Computed values

Heusler LiPd2Ge; DFT-PBEsol; density of states within about 0.4 eV of the Fermi level: 0.441 states/eV per atom
(010) ordered Sc0.25In0.5Al0.25N surface in Cm, 8.5 Å thick; DFT-PBEsol; electron affinity: 3.72 eV
ordered Ga0.5Al0.5N in P3m1; HSE06@PBE; computed smallest direct gap: 4.198 eV
ordered Mg0.5Cd0.5SO4 in Amm2, N(O) center (site 2 of 4), 6.25% N substitution; DFT-PBEsol; net spin moment of the cell: 1 μB; largest spin moment on one atom: 0.496 μB
(11-20) ordered Mg0.5Cd0.5Te surface in P3m1, 7.0 Å thick; DFT-PBE; mean distance to the nearest neighbour: 2.781 Å; distance between the film's outermost nuclei: 5.053 Å; shortest distance between two atoms: 2.743 Å
CoPd in Pmmn; PET-OMat-S (machine-learned potential); volume: 13.3 Å³ per atom
Ca3SnH2 in Cmcm, neutral V(Sn) center, calculated in a cell of 24 atoms; DFT (r2SCAN) (remark: doubtful: the moment doesn't fit the electron count, so bands are partly filled on this k-mesh); computed gap between filled and empty levels: 0.000 eV
PbSiGe2 in P1, neutral H(i) center, calculated in a cell of 32 atoms; DFT-PBEsol (remark: doubtful); density of states within about 0.4 eV of the Fermi level: 0.151 states/eV per atom
Ni2ZnO4 in I41/a; DFT-PBE; density of states within about 0.4 eV of the Fermi level: 0.438 states/eV per atom; spin polarisation near the Fermi level: 94.81 %; largest spin moment on one atom: 0.804 μB
manganese antimonide (MnSb), (11-20)-oriented film, approx. thickness 8 Å, Ti instead of the outermost Mn; DFT (r2SCAN) (remark: doubtful); work function: 4.34 eV
sodium tetrathiotantalate (Na3TaS4) in P-43m, neutral V(Ta) center, 32-atom cell, μ_i = μ_i(pure element); DFT (r2SCAN); formation energy: 10.13 eV
Cd9ZnHg2S12 in Cm; Stillinger-Weber (force field); transverse speed of sound in a polycrystal: 2.663 km/s; elastic Debye temperature: 303.5 K